Calculated properties

* Ti₂MoN₃ in No. 164: PBEsol cell volume per atom 9.4 Å3/atom